| formula | space group | system | method | remark | result |
|---|---|---|---|---|---|
| A15 Mo3Al | Pm-3n | +2.4% biaxial strain in the (001) plane, other dimensions held | DFT (PBE) | - | electronic density of states near the Fermi level (within about 0.2 eV) 0.489 states/eV per atom |
| tantalum vanadium nitride (Ta<sub>2</sub>VN<sub>3</sub>) | #174 | - | revPBE | doubtful | electronic density of states near the Fermi level (within about 0.2 eV) 0.185 states/eV per atom |
| MoWN<sub>2</sub>Br<sub>2</sub> | #187 | at 10 GPa | DFT (LDA) | - | electronic density of states near the Fermi level (within about 0.2 eV) 0.600 states/eV per atom |
| intermetallic Ta<sub>3</sub>Al<sub>5</sub> | #47 | - | DFT (r2SCAN) | - | electronic density of states near the Fermi level (within about 0.2 eV) 0.444 states/eV per atom |
| intermetallic RhPtCu<sub>6</sub> | #187 | - | DFT (LDA) | - | electronic density of states near the Fermi level (within about 0.2 eV) 0.573 states/eV per atom |
| CoCuAl2 | P4mm | - | DFT (PBE) | - | electronic density of states near the Fermi level (within about 0.2 eV) 0.400 states/eV per atom; mean carrier speed at the Fermi energy 4.878 10⁵ m/s; spin polarization P close to the Fermi level 1.02 %; maximum local spin moment 0.688 μB |
| Hf3TiN4 | Pm-3m | +2.4% uniaxial strain along [111], other dimensions held | WC | - | electronic density of states near the Fermi level (within about 0.2 eV) 0.370 states/eV per atom |
| B2 FeCo | #221 | - | DFT (LDA) | - | electronic density of states near the Fermi level (within about 0.2 eV) 0.824 states/eV per atom; spin polarization P close to the Fermi level -68.17 %; polycrystalline shear modulus in the Voigt-Reuss-Hill approximation 91.32 GPa; isotropic Young's modulus in the Voigt–Reuss–Hill (VRH) scheme 242.6 GPa; second-order elastic constant C<sub>11</sub> 289.6 GPa; second-order elastic constant C<sub>12</sub> 208.4 GPa |
| titanium niobium silicide (TiNbSi<sub>2</sub>) | #65 | -1.2% biaxial strain in the (001) plane | DFT (PBE) | - | electronic density of states near the Fermi level (within about 0.2 eV) 0.543 states/eV per atom; strain energy per atom 2.761 meV atom⁻¹; mean in-plane stress σ<sub>∥</sub> (positive = tensile) -2.284 GPa |
| intermetallic PtSn<sub>4</sub> | #68 | - | DFT (PBEsol) | - | electronic density of states near the Fermi level (within about 0.2 eV) 0.348 states/eV per atom |
| BaTiNi2Sb2 | R3m | +1% uniaxial strain along [0001] | DFT (PBE) | - | electronic density of states near the Fermi level (within about 0.2 eV) 0.458 states/eV per atom |
| LiTi3Se6 | P-3m1 | on the lattice of LiTi3S6 | DFT (LDA) | - | electronic density of states near the Fermi level (within about 0.2 eV) 0.395 states/eV per atom |
| zirconium tungsten germanide (ZrWGe<sub>2</sub>) | #71 | on the lattice of ZrTaGe2 | WC | - | electronic density of states near the Fermi level (within about 0.2 eV) 0.651 states/eV per atom; mean carrier speed at the Fermi energy 5.141 10⁵ m/s |
| barium ferroniobate (Ba<sub>2</sub>FeNbO<sub>6</sub>) | #123 | -1.5% biaxial strain in the (001) plane | DFT (PBEsol) | not the ground state | electronic density of states near the Fermi level (within about 0.2 eV) 0.239 states/eV per atom; spin polarization P close to the Fermi level -47.18 %; maximum local spin moment 3.191 μB; strain energy per atom 5.783 meV atom⁻¹; mean in-plane stress σ<sub>∥</sub> (positive = tensile) -4.785 GPa |
| intermetallic YZrFe<sub>2</sub>Co<sub>2</sub> | #44 | - | DFT (PBEsol) | - | electronic density of states near the Fermi level (within about 0.2 eV) 0.931 states/eV per atom; spin polarization P close to the Fermi level -43.27 %; maximum local spin moment 2.013 μB |
| chromium tungsten boride (CrWB<sub>2</sub>) | #38 | +1.2% biaxial strain in the (100) plane | DFT (PBE) | - | electronic density of states near the Fermi level (within about 0.2 eV) 0.587 states/eV per atom; mean carrier speed at the Fermi energy 4.110 10⁵ m/s |
| Ga<sub>3</sub>NPAs | #8 | +2% biaxial strain in the (001) plane, other dimensions held | DFT (PBEsol) | - | electronic density of states near the Fermi level (within about 0.2 eV) 0.015 states/eV per atom; strain energy per atom 9.493 meV atom⁻¹; mean in-plane stress σ<sub>∥</sub> (positive = tensile) 4.204 GPa |
| zirconium tantalum carbide (Zr<sub>5</sub>TaC<sub>4</sub>) | #156 | - | r²SCAN+rVV10 | - | electronic density of states near the Fermi level (within about 0.2 eV) 0.509 states/eV per atom |
| FeB-type hafnium monosilicide | - | +2% uniaxial strain along [100], other dimensions held | DFT (LDA) | - | electronic density of states near the Fermi level (within about 0.2 eV) 0.242 states/eV per atom |
| B1 mercury(II) telluride | - | - | DFT (PBE) | - | electronic density of states near the Fermi level (within about 0.2 eV) 0.565 states/eV per atom; mean carrier speed at the Fermi energy 8.559 10⁵ m/s |
| scandium titanium carbide (ScTiC<sub>2</sub>) | #166 | -1% uniaxial strain along [0001] | RPBE | - | electronic density of states near the Fermi level (within about 0.2 eV) 0.438 states/eV per atom; mean carrier speed at the Fermi energy 5.671 10⁵ m/s |
| SnHfSe<sub>2</sub>Te<sub>2</sub> | - | sheet | DFT (PBE) | - | electronic density of states near the Fermi level (within about 0.2 eV) 0.249 states/eV per atom |
| NbTaAsP | #44 | +2% uniaxial strain along [100] | DFT (PBE) | doubtful | electronic density of states near the Fermi level (within about 0.2 eV) 0.149 states/eV per atom |
| Ta | Fm-3m | - | RPBE | - | electronic density of states near the Fermi level (within about 0.2 eV) 1.158 states/eV per atom; mean carrier speed at the Fermi energy 5.842 10⁵ m/s |